Simulation summary

| crystal | symmetry | case | method | remark | result |
|---|---|---|---|---|---|
| MoNb3CN2 (010) surface | Immm, No. 71 | 10.9 Å film | HSE06 hybrid DFT | doubtful: it includes the strain energy of another functional's geometry | surface energy 1.85 J/m² |
| Ca3Pd9B2Ge | P-3 | La substituting for Ca (12-fold site), 1 in 9 | PET-OMAD-S (machine-learned potential) | - | substitution energy -0.13 eV |
| intermetallic Sr5Cu3 | Fmmm, No. 69 | Au_{Cu} defect (site 3 of 3), 1 in 12 | r2SCAN meta-GGA | - | lattice constant a 11.52 Å; lattice constant b 11.54 Å; lattice constant c 15.94 Å; mean distance from the doped site to its nearest neighbour 2.620 Å; change in volume per atom 0.267 % |
| stannite CdCu2GeSe4 | I-42m, No. 121 | Sb_{Ge} defect, 1 in 4 | optB86b-vdW | doubtful: it includes the strain energy of another functional's geometry | substitution energy 0.92 eV |
| D1a Ni4W | - | - | r2SCAN meta-GGA | - | density of states within about 0.4 eV of the Fermi level 0.959 states/eV per atom |
| ZnTa2N4 | I41/amd | Ga substituting for Zn, 1 in 4 | r2SCAN meta-GGA | - | lattice constant a 6.159 Å; lattice constant c 8.710 Å; mean distance from the doped site to its 4 nearest neighbours 1.985 Å; change in volume per atom -0.616 % |
| CuSO4 | - | Cl_{O} defect (1-fold site) in a sheet, 1 in 16 | HSE06 hybrid DFT | not the ground state; doubtful | ionization potential 5.80 eV |
| ZrHg3Se2Cl6 | P21/c, No. 14 | Ga_{Hg} defect (site 1 of 2), 8.33% Ga | DFT-LDA | doubtful: the moment doesn't fit the electron count, so bands are partly filled on this k-mesh | net spin moment of the cell 0.748 μB; largest spin moment on one atom 0.151 μB |
| intermetallic Au2InSn (100) surface | Pmmn, No. 59 | 6.4 Å film | GGA-PBEsol | - | surface energy 0.85 J/m² |
| BaSiF6 | Fm-3m, No. 225 | - | DFT-LDA | - | mean electronic relative permittivity 1.809; long-wavelength refractive index (mean over directions) 1.345; birefringence (extraordinary less ordinary index) 0.000 |
| intermetallic Ca2Cu2Sn (010) surface | C2/c, No. 15 | 11.2 Å film | r²SCAN+rVV10 | - | surface energy 1.00 J/m² |
| titanium chloride TiCl2 | R3m, No. 160 | ultrathin sheet, 4 layers | DFT-LDA | - | electron affinity 3.65 eV |
| intermetallic Ca2PtZn3Ga4 | P-4m2, No. 115 | Zr_{Ca} defect, 1 in 8 | N12 | doubtful: it includes the strain energy of another functional's geometry | substitution energy 0.08 eV |
| Nb2V2C3 | C2/m | - | GGA-PBEsol | - | energy of formation -0.65 eV per atom |
| BaSrMg2In6 | C222 | - | PET-OMat-S (machine-learned potential) | - | transverse speed of sound in a polycrystal 1.902 km/s; elastic Debye temperature 203.4 K |
| Y4AuAl3 | P4/mmm | (110) surface, 10.1 Å film | r2SCAN meta-GGA | - | work function 3.42 eV |